{"formula": "P4/nmm NaMgAs(101) on P212121 As2O5(100), fit 2", "xc": "r2SCAN+rVV10 with HSE06 band edges", "valence band offset of NaMgAs with respect to As₂O₅ [eV]": 2.74, "conduction band offset of NaMgAs with respect to As₂O₅ [eV]": 0.710}
{"formula": "P41212 MgAs4(101) on Pm-3m SrTiO3(100)", "xc": "r2SCAN+rVV10 with HSE06 band edges", "valence band offset of MgAs₄ with respect to SrTiO₃ [eV]": 2.71, "conduction band offset of MgAs₄ with respect to SrTiO₃ [eV]": 0.776}
{"formula": "cubic GaN(100) on top of RbCaF₃(100), coincidence cell 2", "xc": "r2SCAN+rVV10 with HSE06 band edges", "valence band offset of GaN with respect to RbCaF₃ [eV]": 5.29, "conduction band offset of GaN with respect to RbCaF₃ [eV]": -0.422}
{"formula": "I4/mmm Ca4As2O(001) on P42/mnm SnO2(110), fit 2", "xc": "r2SCAN+rVV10 with HSE06 band edges", "valence band offset of Ca₄As₂O with respect to SnO₂ [eV]": 2.93, "conduction band offset of Ca₄As₂O with respect to SnO₂ [eV]": 1.93}
{"formula": "Li₃NbO₄(100) on top of monoclinic Ga₂O₃(100)", "xc": "r2SCAN+rVV10 with HSE06 band edges", "valence band offset of Li₃NbO₄ with respect to Ga₂O₃ [eV]": -0.189, "conduction band offset of Li₃NbO₄ with respect to Ga₂O₃ [eV]": 1.13}
{"formula": "P42/mnm SnO2(100) on P42/mnm MgSb2O6(001), fit 3", "xc": "r2SCAN+rVV10 with HSE06 band edges", "valence band offset of SnO₂ with respect to MgSb₂O₆ [eV]": 0.236, "conduction band offset of SnO₂ with respect to MgSb₂O₆ [eV]": -0.183}
{"formula": "P63/mmc BN(0001) on I-42d CuGaSe2(101)", "xc": "r2SCAN+rVV10 with HSE06 band edges", "valence band offset of BN with respect to CuGaSe₂ [eV]": -1.73, "conduction band offset of BN with respect to CuGaSe₂ [eV]": 2.43}
{"formula": "F-43m GaSb(110) on Pm-3m BaSnO3(110), fit 2", "xc": "r2SCAN+rVV10 with HSE06 band edges", "valence band offset of GaSb with respect to BaSnO₃ [eV]": 3.21, "conduction band offset of GaSb with respect to BaSnO₃ [eV]": 1.24}